[r2SCAN+rVV10] KP3I4 (P21/c): ΔEf = -0.42 eV per atom
[r2SCAN] Mn2CoGa (P4/mmm): incompressibility = 118 GPa